Task: estimate the RPBE on r2SCAN geometries result for Rh incorporated on the Mo sublattice (Rh_Mo) in Mo2C (dimolybdenum carbide) (space group #60) (rich limits set by the pure elements or spontaneous vacancies, ignoring other compounds) (remark: not checked against measurements).
Answer: solution energy (Mo-rich, Rh from bulk Rh) 0.91 eV and solution energy (C-rich, Rh from bulk Rh) 0.64 eV

Q: What does r2SCAN on HSE06 geometries give for the Ti–C complex (Ti_Si–C_Si) in β-silicon nitride (space group #176) (charge -3, spin 1/2, about C1 symmetry, nucleus: N with 1 C at 1.43 Å, 1 Si at 1.70 Å and 1 Ti at 1.91 Å, 1.91 Å from the atom with the most spin)?
A: The quadrupole coupling eQVzz/h of ¹⁴N is 2.73 MHz and the net spin on the atom (in its Voronoi cell) is -0.012 electrons.

Task: estimate the rev-vdW-DF2 result for Ir(hfac) adsorbed on Ir(100) (hfac: hexafluoroacetylacetonate).
Answer: shortest bond from adsorbate Ir to surface Ir 2.46 Å, shortest bond from adsorbate C to surface Ir 2.14 Å, shortest bond from adsorbate O to surface Ir 2.12 Å, Ir-O bond length within the adsorbate 1.94 Å, longest O-C bond length within the adsorbate 1.40 Å and longest C-C bond length within the adsorbate 1.55 Å

Task: estimate the RPBE on r2SCAN geometries result for Ag substituting for Ru in amorphous Ru46W28N26 (mean over sites) (remark: not checked against measurements; a learned potential made the glass; only 1 site gave a value; sites were chosen for an easy hop of the host's atom).
Answer: binding energy to a neighbouring Ru vacancy (positive if they attract) 0.65 eV and barrier to hop into a neighbouring Ru vacancy 0.04 eV

Task: estimate the DD-PBE0 on HSE06 geometries result for the N–Li complex (N_O–Li_Ga) in beta-gallium oxide (space group #12) (charge +1, spin 1, on the Ga site with 4 O at a mean 1.84 Å and the O site with 3 Ga at a mean 1.91 Å, about C1 symmetry, nucleus: Ga with 5 O at 1.92 to 2.04 Å and 1 N at 2.20 Å, 2.2 Å from the atom with the most spin) (remark: the sign means little, as η is near 1).
Answer: quadrupole coupling eQVzz/h of ⁶⁹Ga 17.2 MHz

Q: What does ωB97M-V//ωB97X-D3(BJ) give for the gas-phase silylation reaction SiH2I2 + SiH2Cl2 → SiH2ISiHCl2 + HI (remark: not checked against measurements)?
A: The reaction enthalpy at 298 K is 77.1 kJ/mol, the Gibbs energy of reaction at 100 °C and 1 bar is 79.5 kJ/mol, the Gibbs energy of reaction at 200 °C and 1 bar is 80.5 kJ/mol, the Gibbs energy of reaction at 300 °C and 1 bar is 81.5 kJ/mol and the Gibbs energy of reaction at 400 °C and 1 bar is 82.4 kJ/mol.

Task: estimate the r2SCAN with half a core hole result for an O atom (neighbours Ga at 1.94 Å (which has 5 O), Zn at 2.09 Å (4 O), In at 2.23 Å (6 O), In at 2.38 Å (6 O)) in amorphous In-Ga-Zn oxide (In:Ga:Zn = 1:2:1) (defect-free, quenched sample 7, 1 eV broadening, energy scale calibrated to ZnO's measured peak) (remark: such values missed their lab check; a learned potential made the glass).
Answer: onset of the O K-edge absorption (where the cross-section reaches 0.25 Mb) 531.57 eV, centroid of the O K-edge absorption (over 528 to 548 eV) 538.74 eV, peak energy of the O K-edge absorption (1st of 3 peaks) 533.9 eV, peak energy of the O K-edge absorption (2nd of 3 peaks) 537.8 eV and peak energy of the O K-edge absorption (3rd of 3 peaks) 540.2 eV

Q: What does harmonic transition-state theory on RPBE//rev-vdW-DF2 give for the reaction Ti(C6H6)* → Ti(cyclo[CCHCHCHCHCH])* + H* on Si/Ti-terminated Ti5Si3(0001) (remark: the program warned about an electronic state)?
A: The log10 of the forward rate constant in s⁻¹ (200 °C) is 8.2, the log10 of the forward rate constant in s⁻¹ (300 °C) is 9.1, the log10 of the forward rate constant in s⁻¹ (400 °C) is 9.8 and the log10 of the backward rate constant in s⁻¹ (300 °C, per site at unit coverages) is 5.0.

Task: estimate the r2SCAN+rVV10//rev-vdW-DF2 result for atomic H adsorbed on Ru(10-15) precovered with 11.8 H per nm² (1.69 nm² cell) (remark: the same calculation in rev-vdW-DF2 missed its lab check on clean surfaces).
Answer: formation energy (against H2(g)) -0.47 eV

Task: estimate the LDA result for GaN with dual cation substitution by Ca (8.33%) and Zr (8.33%) in the layered-hexagonal (h-BN-type) phase, layers held planar (clamped to the wurtzite phase's (0001) plane at +2% biaxial strain, one quasi-random Ga40Ca4Zr4N48 cell) (remark: not checked against measurements).
Answer: energy relative to the wurtzite film 331.8 meV per formula unit

Q: What does HISS give for a regular O atom (as a self-trapping site) near the interface of amorphous HfO2 on amorphous In3GaZn2O8 (1.3 Å into the amorphous In3GaZn2O8 from interface 1, at a site bonded to 1 Hf + 2 In, Fermi level at the VBM of amorphous In3GaZn2O8) (remark: one site in one model; not checked against measurements)?
A: The formation energy from the neutral site as built (charge +2) is -1.13 eV, the formation energy from the neutral site as built (charge +1) is -0.23 eV and the formation energy from the neutral site as built (charge 0) is 0.00 eV.

Task: estimate the HISS result for Co on Si's site in 3C-SiC (space group F-43m) (net spin 4 μB at charge -1 and 3 μB at charge -2) (remark: the spin is unsure; such values missed their lab check).
Answer: relaxation energy (charge -1, from the geometry of charge -2) 0.29 eV, Huang Rhys factor (charge -1, from the geometry of charge -2) 3.2, effective phonon energy (charge -1, along the -1/-2 configuration coordinate) 84 meV, relaxation energy (charge -2, from the geometry of charge -1) 0.29 eV, Huang Rhys factor (charge -2, from the geometry of charge -1) 3.2 and effective phonon energy (charge -2, along the -1/-2 configuration coordinate) 84 meV

Q: What does r2SCAN+rVV10 give for the ligand transfer Cl* + H(Me2amd) → Me2amd* + HCl (Me2amd = N,N'-dimethylacetamidinate), which hands Me2amd to a top La atom (originally bonded to 8 Cl) on LaCl3(10-10) surface (1.96 nm² cell)?
A: The Bader charge of the reacting La atom at the transition state is 2.14 e, the Bader charge of the reacting Cl atom at the transition state is -0.62 e and the Bader charge of the reacting H atom at the transition state is 0.44 e.

Q: What does rev-vdW-DF2 give for Al(C2H5)2(dmap) adsorbed on Al/Cu-terminated θ-CuAl2(101) (dmap: 1-dimethylamino-2-propoxide)?
A: The zero-point energy change on adsorption is 0 eV, the net Bader charge on the adsorbate is -0.40 e, the work function change on adsorption (one adsorbate per 1.88 nm²) is -0.69 eV and the highest harmonic wavenumber of the adsorbate is 3040 cm-1.

Task: estimate the r2SCAN+rVV10 result for the band of the skeletal bend at N bonded to two C and Mg (mixed with the Mg-N stretch of N bonded to two C and Mg; rock of CH3 bonded to N; one mode per cell) at the reacting site after the step SiMe3(NMe2) → SiMe3* + NMe2* on bare MgO(100) (1.4 nm² cell) (remark: such values missed their lab check in r2SCAN+rVV10; the product may have lower forms).
Answer: harmonic wavenumber 494 cm-1 and harmonic wavenumber with D in place of H 441 cm-1

Task: estimate the r²SCAN result for an extra O atom in amorphous Mo36Si18N46 (mean over cells) (remark: not checked against measurements; the glass itself settled at a saddle, which makes this unsure; a learned potential made the glass).
Answer: zero-point correction to the activation energy of permeation (from triplet O2 gas) 0.03 eV

Q: What does r2SCAN+rVV10 give for the reaction Si-O + H2S → Si-SH + H-O of one molecule with one Si-O bond in amorphous SiO2 with one OH group to six Si (modelled as Si36O75H6) (at one 1.61 Å bond picked as typical, with the attacked Si bonded to 4 O, and the leaving O to 2 Si at an angle of 150° to the bond, with the molecule beside it, before it reacts) (remark: the glass is a bond-switching model)?
A: The distance from the attacked Si to the leaving O is 1.62 Å, the distance from the attacked Si to the molecule's S is 4.71 Å, the distance from the molecule's S to the transferred H is 1.34 Å and the distance from the leaving O to the transferred H is 3.58 Å.

Task: estimate the r²SCAN result for a Si vacancy near the interface of Hf0.5Zr0.5O2/SiO2 on Si(001) (1.7 Å into the Si from interface 1, the upper (001) face of Si against SiO2, at a site bonded to 4 Si, Fermi level at the VBM of Si, against Si) (remark: one site in one model; a nearby site is lower; a lower state of another sort isn't counted; the defect moves or rebonds away from this site; includes a wider rearrangement of the stack; not checked against measurements).
Answer: formation energy (charge +1) 3.35 eV

Task: estimate the HSE06 on r2SCAN geometries result for an In atom (bonded to 6 O; 3.84 Å from the defect) at an O vacancy (charge +2; the missing O was bonded to 2 In and 1 Ga; nearest metals In at 2.3 Å, Ga at 2.6 Å, In at 2.8 Å, Zn at 3.0 Å and In at 3.8 Å) in amorphous In-Ga-Zn-O (In:Ga:Zn = 4:1:1) (remark: such values missed their lab check, which had only other elements; a learned potential made the glass; the sign means little, as η is near 1).
Answer: quadrupole coupling C_Q of ¹¹⁵In -144 MHz

Task: estimate the HSE06 result for interstitial Au (Au_i) in anosovite-type tantalum(V) nitride (remark: a lower state may be missing; spin-orbit coupling matters here, and is left out; less sure for a partly filled d or f shell; this method missed its lab check).
Answer: transition level above valence band (+3/+1) 0.67 eV and transition level below conduction band (+3/+1) 1.60 eV

Q: What does r²SCAN give for an In atom (bonded to 5 O and 2 H; to 6 O without the defect; 2.04 Å from the defect) at an O vacancy holding two H (charge 0; as two H on metals; the missing O was bonded to 2 In and 2 Ga; nearest metals In at 1.9 Å, Ga at 2.1 Å, In at 2.1 Å, Ga at 2.9 Å and Ga at 3.4 Å) in amorphous In-Ga oxide (In:Ga = 2:1) (remark: such values missed their lab check, which had only other elements; a learned potential made the glass; includes a lasting rearrangement of the glass)?
A: The quadrupole coupling C_Q of ¹¹⁵In is 192 MHz and the field-gradient asymmetry η is 0.72.

Q: What does PBEsol give for the band of the S-H stretch of SH bonded to Zn (one mode per cell) at the reacting site before the step S-H* + HfCl4 → S-HfCl3* + HCl on one-third dissociated H2S monolayer on zinc-blende ZnS(110) (one molecule per surface Zn, fragments SH and H) (1.2 nm² cell) (remark: not checked against measurements; rough, from few k-points)?
A: The infrared intensity (per cell, summed over both in-plane directions) is 12 km/mol.

Q: What does HSE06 (relaxed in HSE06) + transition-state theory with r2SCAN prefactors give for interstitial F in amorphous In-Ga oxide (In:Ga = 3:1) (mean over sites) (remark: a learned potential made the glass; not checked against measurements; a lower hop is often missed; one hop doesn't show how mobile it is)?
A: The log10 of the lowest-barrier hop's rate per second (charge -1, F moves to another place, at 100 °C) is 0.1, the log10 of the lowest-barrier hop's rate per second (charge -1, F moves to another place, at 250 °C) is 3.7 and the log10 of the lowest-barrier hop's rate per second (charge -1, F moves to another place, at 400 °C) is 5.7.

Task: estimate the G0W0@ωB97X-D3(BJ)//ωB97X-D3(BJ) result for gaseous Ti(iPr)(OMe)3 (name: isopropyltrimethoxotitanium) (remark: not checked against measurements).
Answer: binding energy of occupied level 19 (counted from the highest, with levels of like energy grouped) 30.0 eV